Simulation summary

1. spinel-type Fe2AlO4: PBE magnetization M 1.29 μB per atom
2. beta-Nb2N in P-31m: PET-OMat-S (machine-learned potential) atomic volume 13.8 Å^3/atom
3. Ca2LaIrO6 (calcium lanthanum iridium oxide) in R-3, No. 148: PBE enthalpy of formation -2.30 eV/atom
4. ZrTiVN3 (zirconium titanium vanadium nitride) in P-3m1, No. 164, ordering with P-3m1 symmetry, 0% of pairs unlike: optB88-vdW (remark: doubtful: it includes the strain energy of another functional's geometry) E − E(P3m1 ordering) 1.080 meV/atom
5. Fe3CoB2 (iron cobalt boride) in Fmm2, No. 42, +1.6% equibiaxial strain in (010): LDA magnetization M 0.90 μB per atom
6. InGa2AsSb2 in I-4m2, No. 119: PBEsol lowest ω_opt(Γ) (< 0 if imaginary) 41.15 cm^-1
7. Sr2HfZrO6 (strontium hafnium zirconium oxide) in P4/mmm, No. 123, under 10 GPa pressure: HSE06 calculated lowest direct bandgap 5.294 eV
8. Sc3InAl2N6 (scandium indium aluminum nitride) in P4mm, No. 99, +1.6% biaxial (001) strain at constant perpendicular cell length: PBE (remark: without LO-TO splitting) ω_max(Γ) 781 cm^-1
9. B2NP in Pmm2, No. 25: LDA directionally averaged hole effective mass (harmonic mean) 0.523 m₀
10. SrZrC4 (strontium zirconium carbide) in C2/m, No. 12: RPBE (remark: doubtful: it includes the strain energy of another functional's geometry) enthalpy of formation -0.04 eV/atom
11. GaAlB2N4 in P3m1, No. 156: PBE calculated energy band gap 2.94 eV
12. AlBN2 in P3m1, No. 156: BLYP mean clamped-ion dielectric constant 4.705, directionally averaged long-wavelength refractive index 2.169, birefringence n_∥ − n_⊥ relative to the optic axis -0.005